Cd2OTe (I-42d), In_Cd by a hydrogen-like model (on r2SCAN's band mass) (remark: a hydrogen-like estimate) → HSE06 donor ionization energy 0.00 eV, ionisation energy of the defect's deepest level with respect to the nearer band edge (HSE06) 0.00 eV
LuMoO4 (C2/c) by r²SCAN → particle elongation (Gibbs–Wulff construction) 1.06, flatness of the equilibrium crystal habit 1.35, proportion of the equilibrium particle surface occupied by the dominant facet type 22 %, weighted surface energy of the Wulff shape 1.06 J/m^2, E_f of a 5 nm nanoparticle -2.787 eV/atom, equilibrium crystal shape (ECS) sphericity Ψ 0.927
Ba4In2Te2Se5 (P4/mbm), Li_In by r2SCAN+rVV10, against HSE06's band edges → donor CTL below the CB minimum 2.41 eV, defect acceptor level above the valence band edge 0.67 eV, ionisation energy of the defect's deepest level with respect to the closer band edge 0.76 eV
Cu3AsSe2S2 (C2) by r²SCAN → bulk modulus B_0 74 GPa
β-lithium beryllium silicate by r2SCAN+rVV10 → energy of the next band above the CBM at the same k-point, relative to the CBM 2.67 eV, minimum splitting between the top two valence bands near the VBM 0.00 eV, minimum eigenvalue of the hole effective-mass tensor 1.89 m₀, maximum eigenvalue of the hole effective-mass tensor 7.59 m₀, energy separation between the VBM and the opposite-spin valence band edge 0.00 eV, energy separation between the highest and second-highest valence bands at the VBM k-point 0.08 eV
La3BiO6 (Ibca), (101) surface by r²SCAN → surface formation energy 0.74 J/m^2
CdZnSe2 (P-4m2) by G₀W₀@r2SCAN (with r2SCAN's spin-orbit coupling added) → calculated spin-orbit-corrected G0W0 minimum direct gap 2.00 eV, smallest vertical gap minus band gap by single-shot GW including spin-orbit effects 0.00 eV
SiSe (Cmc21) by r2SCAN+rVV10 → calculated electronic band gap 0.62 eV